crystal; case; theory; remark; transition-state energy referenced to the vapor-phase reactant [eV]
HCOOH* → HCO* + OH* step on chd-precovered Ru(0001) (1.3 chd nm⁻²); 1.59 nm² cell, chd: 1,3-cyclohexadiene; optB88-vdW//rev-vdW-DF2; "the same calculation in rev-vdW-DF2 missed its lab check on clean surfaces' barriers; the search may have missed a lower arrangement of the layer; any barrier to entering the layer is left out"; -0.68
dissociation of adsorbed CH3CH2OH to adsorbed CH3CH2O and H on Ir(111) with 3.1 preadsorbed acetylacetonate ligands per nm²; 1.61 nm² cell, acac: acetylacetonate; RPBE//rev-vdW-DF2; "the layer has a lower arrangement that the search missed; the layer rearranges into a lower form than its reference; the search may have missed a lower arrangement of the layer; any barrier to entering the layer is left out"; 1.98